At the r2SCAN meta-GGA level, Cu at the Σ19 (331)[1-10] symmetric tilt grain boundary in fcc Al (one solute atom per 0.87 nm²) (remark: not checked against measurements) shows a solute energy at the fracture surface, left in place after cleavage, relative to substitutional solution in bulk Al (negative = segregates) of 0.21 eV.